Computed values

Formula, Case, Functional, Remark, Result
amorphous Al2O3 with 7.2 OH per nm², "reaction O-H* + Mo(MeCp)(CO)2(NO) → O-Mo(CO)2(NO)* + MeCpH (Mo(MeCp)(CO)2(NO) = dicarbonyl(methylcyclopentadienyl)(nitrosyl)molybdenum) at a full inhibitor layer of (dimethylamino)trimethylsilane (bound by SiMe3(NMe2) + H* → SiC3H9* + C2H7N; 2.7 per nm²), less one molecule per cell,, 1.11 nm² cell", rev-vdW-DF2//r²SCAN+rVV10, not checked against measurements; an unconfirmed saddle; one patch of a glass that a learned potential made; the slab has a lower form, "transition-state energy referenced to the reactants at infinite separation 0.97 eV; reaction barrier from the adsorbed state 1.64 eV; E_TS(inhibited) − E_TS(uninhibited), each at its best site 0.66 eV"
bare Ru(0001), "reaction Ru(chd)(CO)3 → C9H7O3Ru* + H* (by C-H scission; Ru(chd)(CO)3 = tricarbonyl(1,3-cyclohexadiene)ruthenium) at a full inhibitor layer of pyridine (bound by pyridine → pyridine*; 2.5 per nm²), 1.57 nm² cell", optB88-vdW//r²SCAN+rVV10, "not checked against measurements; the inhibitors move aside, over an unknown barrier", "transition-state energy referenced to the reactants at infinite separation 0.97 eV; reaction barrier from the adsorbed state 1.76 eV; E_TS(inhibited) − E_TS(uninhibited), each at its best site 3.11 eV"
densified glassy SiO2, "reaction Si-O + H2O → Si-OH + H-O of one molecule with one Si-O bond, one bond chosen for product stability, 1.64 Å long, coordination 4 O at the attacked Si and 2 Si at the leaving O, angle at that O 123°", r²SCAN on r²SCAN+rVV10 geometries, "barely checked against measurements; the glass is a bond-switching model; probably about 0.2 eV too low, to judge by coupled cluster on molecules", saddle-point energy (isolated molecule + pristine glass taken as zero) 1.08 eV; barrier height from the molecule's lowest-energy configuration adjacent to the bond 0.92 eV
bare (111) face of copper, "reaction Si2Cl6 → Si2Cl5* + Cl*, 0.88 nm² supercell", optB88-vdW//r²SCAN+rVV10, r2SCAN+rVV10 missed its lab check on barriers, transition-state energy referenced to the reactants at infinite separation 0.13 eV
non-crystalline Si3N4 with 4.3 surface NH2 and 4.3 surface NH per square nanometer, "reaction MoO2Br2 → MoO2Br2* (in which the surface's Si-N bond parts) at a full inhibitor layer of acetic acid (bound by AcOH + NH2* → C2H3O2* + NH3; 4.3 per nm²), 1.16 nm² supercell", r²SCAN+rVV10, not checked against measurements; its edge-sharing tetrahedra may be unusually reactive; one patch of a glass that a learned potential made; the slab has a lower form, "transition-state energy referenced to the reactants at infinite separation -0.08 eV; reaction barrier from the adsorbed state 0.90 eV; E_TS(inhibited) − E_TS(uninhibited), each at its best site 0.19 eV; reaction energy to the adsorbed products, relative to the separated reactants -1.10 eV"
bare (110) face of tungsten, "reaction [C5H14NSi]* + SiH(NMe2)3 → NMe2* + [C5H14NSi]SiH(NMe2)2* (SiH(NMe2)3 = tris(dimethylamino)silane) at a full inhibitor layer of (dimethylamino)trimethylsilane (bound by SiMe3(NMe2) → SiC5H14N* + ½ H2; 2.0 per nm²), 1.48 nm² supercell", optB88-vdW//r²SCAN+rVV10, "not checked against measurements; from a constrained structure, not a true saddle", transition-state energy referenced to the reactants at infinite separation 3.31 eV; reaction barrier from the adsorbed state 4.18 eV
bare (110) face of molybdenum, "reaction HfCl4 → HfCl3* + Cl* at a full inhibitor layer of ethanol (bound by EtOH → C2H5O* + ½ H2; 5.9 per nm²), 1.54 nm² supercell", optB88-vdW//r²SCAN+rVV10, "not checked against measurements; a higher saddle may lie on the way; from a constrained structure, not a true saddle; includes a rearrangement of the surface; the inhibitors move aside, over an unknown barrier; the top may be a constrained point on the way into the layer", "transition-state energy referenced to the reactants at infinite separation 0.41 eV; E_TS(inhibited) − E_TS(uninhibited), each at its best site 3.17 eV"
bare TiN(100), "reaction [C2H5O]* + Ru(tmm)(CO)3 → [C2H5O]Ru(tmm)(CO)2* + CO (Ru(tmm)(CO)3 = tricarbonyl(trimethylenemethane)ruthenium) at a full inhibitor layer of ethanol (bound by EtOH → C2H5O* + ½ H2; 6.7 per nm²), less one molecule per cell,, 1.78 nm² cell", rev-vdW-DF2//r²SCAN+rVV10, "not checked against measurements; from a constrained structure, not a true saddle", transition-state energy referenced to the reactants at infinite separation 3.52 eV; reaction barrier from the adsorbed state 4.02 eV
fluorosilicate glass (SiOF) with 7% F (modelled as Si36F8O68), "reaction Si-O + HF → Si-F + H-O of one molecule with one Si-O bond, at one 1.63 Å bond picked as typical, with the attacked Si bonded to 4 O, and the leaving O to 2 Si at an angle of 130° to the bond", r²SCAN+rVV10, "barely checked against measurements; the glass is a bond-switching model; probably about 0.2 eV too low, to judge by coupled cluster on molecules", saddle-point energy (isolated molecule + pristine glass taken as zero) 0.95 eV; barrier height from the molecule's lowest-energy configuration adjacent to the bond 0.95 eV
amorphous HfO2 with 6.7×10¹⁴ OH/cm², "reaction O-H* + HfCl4 → O-HfCl3* + HCl at a full inhibitor layer of butylamine (bound by BuNH2 + OH* → C4H10N* + H2O; 4.2 per nm²), less one molecule per cell,, 1.19 nm² supercell", ωB97M-V//r²SCAN+rVV10, not checked against measurements; an unconfirmed saddle; one patch of a glass that a learned potential made, "transition-state energy referenced to the reactants at infinite separation -1.12 eV; reaction barrier from the adsorbed state 1.14 eV; E_TS(inhibited) − E_TS(uninhibited), each at its best site 0.49 eV"
non-crystalline SiO2 with 1 mol of OH per 6 mol of Si (simulation cell Si36O75H6), "reaction Si-O + H2O → Si-OH + H-O of one molecule with one Si-O bond, one bond chosen for product stability, 1.62 Å long, coordination 4 O at the attacked Si and 2 Si at the leaving O, angle at that O 152°", r²SCAN+rVV10, "barely checked against measurements; the glass is a bond-switching model; probably about 0.2 eV too low, to judge by coupled cluster on molecules", saddle-point energy (isolated molecule + pristine glass taken as zero) 0.86 eV; barrier height from the molecule's lowest-energy configuration adjacent to the bond 1.66 eV
amorphous Ta2O5 with 4.7×10¹⁴ OH/cm², "reaction O-H* + MoF6 → O-MoF5* + HF, 1.27 nm² supercell", HSE06-D3(BJ)//r²SCAN+rVV10, "r2SCAN+rVV10 missed its lab check on barriers; a lower path may exist; a proton moves first, over the path's highest saddle; one patch of a glass that a learned potential made; other bonds change too; the slab has a lower form", "transition-state energy (relative to the separated reactants, after a proton's move) -1.54 eV"